r2SCAN predicts that La5Zn3 (I4/mcm) has a mean Bader charge (La) of 0.81 e and a mean Bader charge (Zn) of -1.35 e.

r2SCAN gives Zr$_{2}$Rh$_{2}$Al (Immm, orthorhombic) a mean Bader charge (Zr) of 1.55 e, a mean Bader charge (Rh) of -2.24 e and a mean Bader charge (Al) of 1.38 e.

r²SCAN+U+rVV10 gives LiIn$_{2}$VCl$_{5}$ (Cmc2$_{1}$, orthorhombic) a mean Bader charge (Li) of 0.90 e, a mean Bader charge (In) of 0.80 e, a mean Bader charge (V) of 1.44 e and a mean Bader charge (Cl) of -0.79 e.

r2SCAN predicts that RhAuSn$_{4}$ (P4/mmm, tetragonal) has a mean Bader charge (Rh) of -0.93 e, a mean Bader charge (Au) of -1.02 e and a mean Bader charge (Sn) of 0.49 e.